DFT results

| compound | symmetry | system | method | theoretical electronic band gap [eV] |
|---|---|---|---|---|
| Zr2CO | R3m | lattice fixed to that of Ti2CO | HSEsol | 0.00 |
| SrBaCl4 | P4/nmm | 2/2 superlattice | DFT-HSE06 | 6.49 |
| Ga2AlP3 | Cmc21 | - | DFT-r2SCAN | 1.90 |
| AgCuCs2Po2 | P-4m2 | - | SCAN+rVV10 | 0.32 |